crystal & case & theory & remark & ΔE_seg (bulk Ir substitutional reference, negative = exothermic segregation) [eV] \\
\hline
F at the Σ9 (114)[1-10] symmetric tilt grain boundary in fcc Ir & substituting on the most compressed Ir site, one solute atom per 1.25 nm² & r2SCAN meta-GGA & this method missed its lab check & -0.50 \\